* monoclinic Ni$_{2}$H$_{3}$AsO$_{6}$ (space group Cm): r2SCAN+rVV10 density 4.72 g/cm³, energy above competing phases 4 meV/atom, cohesive energy 4.33 eV/atom
* tetragonal TcAlGe (space group P4/nmm): r2SCAN density 7.66 g/cm³, energy above competing phases 34 meV/atom
* cubic LiPaRh$_{2}$ (space group Fm$\bar{3}$m): r2SCAN density 10.83 g/cm³, energy above competing phases 159 meV/atom, cohesive energy 5.29 eV/atom, states at Fermi level 0.95 per eV per atom
* MgCN2 (space group P63/mmc): r2SCAN density 2.46 g/cm³, energy above competing phases -316 meV/atom, cohesive energy 5.48 eV/atom
* monoclinic Li$_{4}$HfTe$_{4}$ (space group P2/m): r2SCAN density 4.88 g/cm³, energy above competing phases 103 meV/atom, cohesive energy 3.44 eV/atom
* BaPb2Cl6 (space group P321): vdW-DF-cx density 5.22 g/cm³, energy above competing phases 23 meV/atom
* KSnCl3 (space group P21/m): r2SCAN+rVV10 density 2.95 g/cm³, energy above competing phases 15 meV/atom, cohesive energy 3.32 eV/atom
* trigonal ScAl$_{2}$Si$_{2}$ (space group P$\bar{3}$m1): r2SCAN density 2.79 g/cm³, energy above competing phases 60 meV/atom, cohesive energy 4.43 eV/atom, states at Fermi level 0.34 per eV per atom
* tetragonal CaMgPt$_{2}$ (space group P4/mmm): r2SCAN density 10.55 g/cm³, energy above competing phases 96 meV/atom, cohesive energy 4.64 eV/atom, states at Fermi level 0.32 per eV per atom
* RbHTe (space group P4mm): r2SCAN density 3.71 g/cm³, cohesive energy 2.39 eV/atom
* rhombohedral CsLaO$_{2}$ (space group R$\bar{3}$m): r2SCAN density 5.94 g/cm³, energy above competing phases -70 meV/atom, cohesive energy 5.37 eV/atom
* orthorhombic BaCu$_{2}$Ge$_{2}$O$_{7}$ (space group Pnma): r2SCAN density 5.20 g/cm³, energy above competing phases 1 meV/atom, cohesive energy 4.89 eV/atom
* orthorhombic RbCaLu(CN$_{2}$)F$_{4}$ (space group Pnma): r2SCAN density 4.01 g/cm³, energy above competing phases 55 meV/atom, cohesive energy 5.53 eV/atom
* D022-TiGa$_{3}$: r2SCAN density 6.91 g/cm³, energy above competing phases -35 meV/atom, cohesive energy 3.70 eV/atom, states at Fermi level 0.33 per eV per atom
* orthorhombic Nb$_{2}$BN (space group Cmcm): r2SCAN density 7.92 g/cm³, energy above competing phases 33 meV/atom, cohesive energy 7.02 eV/atom, states at Fermi level 0.27 per eV per atom [expt.: density 7.85 g/cm³ (orthorhombic, powder, X-ray density, nitrogen-deficient Nb2BN(1-x), X-ray diffraction)]
* hexagonal RhNaCs2F6 (space group #186): r2SCAN+rVV10 density 4.98 g/cm³, energy above competing phases 8 meV/atom, cohesive energy 4.07 eV/atom